Computed values

HSE06+D3(BJ) run on AsS (space group Cmc2₁) (remark: doubtful: it includes the strain energy of another functional's geometry) finished: ΔEf = 0.12 eV atom⁻¹ [experiment: As4S4 (P21/c): formation enthalpy = -138.1 kJ/mol, or -0.1789 eV/atom (298 K)]
DFT (r2SCAN) run on Ru-Pt-Ag compound RuPt₆Ag₃ (space group P3m1) finished: ΔEf = 0.03 eV atom⁻¹